First-principles data

Fe₇Al₈ (space group P4/mmm) | DFT-r2SCAN | largest atomic moment: 2.27 μB | magnetisation: 0.09 T | size of the spin polarisation at Fermi level: 3 %
WAsO4 (space group C2/m) | r2SCAN+rVV10 | density: 6.30 g/cm³ | energy above competing phases: 63 meV/atom | cohesive energy: 5.66 eV/atom
Sr3RuO5 (space group Pcca) | DFT-r2SCAN (remark: the magnetic order is undecided) | largest atomic moment: 1.10 μB | magnetisation: 0.18 T | size of the spin polarisation at Fermi level: 100 % | lead of parallel spins over the best other order: 0.0 meV per magnetic atom
Ru₂IrO₅ (space group Pmn2₁) | DFT-r2SCAN | largest atomic moment: 0.74 μB | magnetisation: 0.00 T | size of the spin polarisation at Fermi level: 0.00 % | lead of parallel spins over the best other order: -16 meV per magnetic atom
TiIrF₅ (space group P-3m1) | r2SCAN+U | net moment: 0.00 μB/atom
Zn₃MoO₅ (space group P6₃/mmc) | DFT-r2SCAN | energy of formation: -1.53 eV/atom
SrNi₂C₂ (space group Cmmm) | DFT-r2SCAN | density: 4.87 g/cm³ | energy above competing phases: 170 meV/atom | cohesive energy: 5.25 eV/atom | states at Fermi level: 0.23 per eV per atom
K4Si2(OH)F11 (space group P212121), (111) surface | DFT-r2SCAN | surface energy: 0.19 J/m2